DFT results

Q: What does r²SCAN+D3(BJ) give for neutral V_I (site 2 of 2) in I6 K1 Na2 Sc1 (space group R3, No. 146) (periodic cell with 30 atoms)?
A: The net spin moment of the cell is 1 μB and the largest spin moment on one atom is 0.620 μB.

Q: What does optB88-vdW give for Fe_Ni in Co2 Ge2 Ni1 Pd1 (space group P3m1, No. 156) (1 out of 6) (remark: doubtful)?
A: The net spin moment of the cell is 3.512 μB.

Task: estimate the HISS result for neutral V_H (9-fold site) in Er1 H3 (space group P3̄c1, No. 165) (periodic cell with 24 atoms).
Answer: net spin moment of the cell 18.99 μB and largest spin moment on one atom 2.980 μB

Task: estimate the HSE03 result for P_S (site 2 of 3) in Mn2 S6 Ti1 (space group P3̄m1, No. 164) (1 out of 24).
Answer: net spin moment of the cell 23.1 μB and largest spin moment on one atom 3.504 μB

Q: What does HISS give for Mn substituting for Ti (site 2 of 2) in HfTi4NbN6 (space group P4/mmm) (1 in 16)?
A: The net spin moment of the cell is 4.603 μB and the largest spin moment on one atom is 4.094 μB.

Q: What does TASK give for B_O in Li1 Nb1 O2 (space group P6₃/mmc, No. 194) (1 out of 16)?
A: The net spin moment of the cell is 0.920 μB and the largest spin moment on one atom is 0.256 μB.

Task: estimate the B3LYP result for neutral V_As (8-fold site) in As3 Rb1 Zn4 (space group P4/mmm, No. 123) (periodic cell with 32 atoms) (remark: doubtful).
Answer: net spin moment of the cell 0.498 μB and largest spin moment on one atom 0.058 μB

Task: estimate the optPBE-vdW result for Ba_Cs (5-fold site) in Cs3 Mn1 O3 (space group P1, No. 1) (1 out of 12).
Answer: net spin moment of the cell 1 μB and largest spin moment on one atom 3.308 μB

Q: What does optPBE-vdW give for W_Sn in O4 Sn2 Ti1 (space group P4₂/mbc, No. 135) (1 out of 8) (remark: doubtful: the moment doesn't fit the electron count, so bands are partly filled on this k-mesh)?
A: The net spin moment of the cell is 0.666 μB and the largest spin moment on one atom is 0.262 μB.

Task: estimate the PBEsol+SOC result for neutral Co_Gd in Al1 Co1 Gd3 S7 (space group P6₃, No. 173) (periodic cell with 24 atoms) (remark: doubtful).
Answer: net spin moment of the cell 36.76 μB, largest spin moment on one atom 6.731 μB and largest orbital moment on one atom, in size 0.089 μB

Q: What does vdW-DF2 give for neutral V_Ga (site 7 of 7) in As2 Ga7 P4 Sb1 (space group Cm, No. 8) (periodic cell with 42 atoms) (remark: doubtful)?
A: The net spin moment of the cell is 1.005 μB.

Q: What does TM give for O_N (4-fold site) in Ca1 Li1 Mg1 N3 Si1 (space group C2/m, No. 12) (1 out of 12)?
A: The net spin moment of the cell is 1 μB and the largest spin moment on one atom is 0.057 μB.

Q: What does DFT (PBEsol) give for neutral V_Ta (next to 12 Fe, 3 Ga and 1 Nb) in Fe8 Ga1 Nb1 Ta2 (space group P3m1, No. 156) (periodic cell with 36 atoms) (remark: doubtful: the result may have an error that comes from the set-up or the analysis)?
A: The net spin moment of the cell is 14.08 μB.

Task: estimate the OFR2 result for neutral V_Zn (site 2 of 7) in S6 Se1 Zn7 (space group R3m, No. 160) (periodic cell with 42 atoms) (remark: doubtful: the moment doesn't fit the electron count, so bands are partly filled on this k-mesh).
Answer: net spin moment of the cell 0.891 μB and largest spin moment on one atom 0.122 μB

Q: What does r2SCAN meta-GGA give for Te_Se in H4 Na2 Ni1 O10 Se2 (space group P1̄, No. 2) (1 out of 4) (remark: doubtful: the cell isn't fully relaxed)?
A: The net spin moment of the cell is 4 μB and the largest spin moment on one atom is 1.709 μB.

Task: estimate the DFT (PBEsol) result for Hf_Nb in F1 K1 Nb2 O6 Sr1 (space group Immm, No. 71) (1 out of 8) (remark: doubtful).
Answer: net spin moment of the cell 0.112 μB and largest spin moment on one atom 0.129 μB

Q: What does PBEsol+SOC give for Fe_Ga (site 2 of 2) in Al3 Ga2 N8 Sc3 (space group P3m1, No. 156) (1 out of 6)?
A: The net spin moment of the cell is 4.995 μB, the largest spin moment on one atom is 3.743 μB and the largest orbital moment on one atom, in size is 0.022 μB.

Q: What does DFT (PBEsol) give for Ge_In in In2 O7 Si2 (space group C2/m, No. 12) (1 out of 6)?
A: The net spin moment of the cell is 0.926 μB and the largest spin moment on one atom is 0.239 μB.

Task: estimate the DFT (PBEsol) result for P_Te in O1 Sr2 Te1 (space group P4/nmm, No. 129) (1 out of 8).
Answer: net spin moment of the cell 1 μB

Task: estimate the DFT (PBEsol) result for a neutral In vacancy (site 2 of 4) in In4AlP2As3 (space group P1) (30-atom cell) (remark: doubtful).
Answer: net spin moment of the cell 0.333 μB and largest spin moment on one atom 0.071 μB

Task: estimate the vdW-DF2 result for Ir substituting for Si in Ni2SiO4 (space group Fd-3m) (1 in 4) (remark: doubtful: the moment doesn't fit the electron count, so bands are partly filled on this k-mesh).
Answer: net spin moment of the cell 14.83 μB and largest spin moment on one atom 1.514 μB

Task: estimate the optPBE-vdW result for Li substituting for Cu in a sheet of CuGeO3 (1 in 6).
Answer: net spin moment of the cell 4 μB and largest spin moment on one atom 0.587 μB

Task: estimate the r2SCAN meta-GGA result for W_Zn in Te1 Zn1 (space group P6₄22, No. 181) (1 out of 12).
Answer: net spin moment of the cell 4 μB and largest spin moment on one atom 2.713 μB

Task: estimate the DFT (PBEsol) result for neutral V_Si (site 4 of 5) in Ge9 Si5 (space group Cm, No. 8) (periodic cell with 42 atoms) (remark: doubtful).
Answer: net spin moment of the cell 0.361 μB and largest spin moment on one atom 0.056 μB